crystal	symmetry	system	functional	remark	top zone-centre optical mode [cm^-1]
BeAg2PbSe4	I-4	on the lattice of BeAg2GeSe4	PET-OMat-S (machine-learned potential)	without LO-TO splitting	520